MgO [Fm-3m], Rh on Mg's site, in its lowest form at each charge by HSE (remark: not checked against measurements) -> defect relaxation volume for q = 0 3.7 Å^3